Calculated properties

r2SCAN+rVV10 run on RuAl (111) with a SrF₂ (111) overlayer (remark: an idealized interface; this method failed its lab check) finished: high-frequency (clamped-ion) inverse interface capacitance = -1.3 m²/F, clamped-ion equivalent oxide thickness change ΔEOT = -0.5 Å
r2SCAN+rVV10 run on FeCo (110) with a SrHfO₃ (001) overlayer (remark: an idealized interface; this method failed its lab check) finished: high-frequency (clamped-ion) inverse interface capacitance = -1.0 m²/F, clamped-ion equivalent oxide thickness change ΔEOT = -0.3 Å
r2SCAN+rVV10 run on bcc W (100) with a tetragonal ZrO₂ (001) overlayer (remark: an idealized interface; this method failed its lab check) finished: high-frequency (clamped-ion) inverse interface capacitance = -1.8 m²/F, clamped-ion equivalent oxide thickness change ΔEOT = -0.6 Å
r2SCAN+rVV10 run on NiAl (110) with an AlF₃ (112̄0) overlayer (remark: an idealized interface; this method failed its lab check) finished: high-frequency (clamped-ion) inverse interface capacitance = 0.9 m²/F, clamped-ion equivalent oxide thickness change ΔEOT = 0.3 Å
r2SCAN+rVV10 run on Ti (0001) with a La₂Hf₂O₇ (110) overlayer (remark: an idealized interface; this method failed its lab check) finished: high-frequency (clamped-ion) inverse interface capacitance = -0.2 m²/F, clamped-ion equivalent oxide thickness change ΔEOT = -0.1 Å
r2SCAN+rVV10 run on CoSi₂ (110) with a CaZrO₃ (010) overlayer (remark: carriers leaked into the film; an idealized interface; this method failed its lab check) finished: high-frequency (clamped-ion) inverse interface capacitance = -1.7 m²/F, clamped-ion equivalent oxide thickness change ΔEOT = -0.6 Å
r2SCAN+rVV10 run on Pt (111) with a trigonal GeO₂ (101̄0) overlayer (remark: an idealized interface; this method failed its lab check) finished: high-frequency (clamped-ion) inverse interface capacitance = -2.8 m²/F, clamped-ion equivalent oxide thickness change ΔEOT = -1.0 Å
r2SCAN+rVV10 run on ML MoSe₂ with a LaOBr (001) overlayer (remark: an idealized interface; this method failed its lab check) finished: high-frequency (clamped-ion) inverse interface capacitance = 12.6 m²/F, clamped-ion equivalent oxide thickness change ΔEOT = 4.4 Å
r2SCAN+rVV10 run on R-3c Ga2O3(0001) on Fm-3m Pt(111) (remark: an idealized interface; this method failed its lab check) finished: high-frequency (clamped-ion) inverse interface capacitance = -2.1 m²/F, clamped-ion equivalent oxide thickness change ΔEOT = -0.7 Å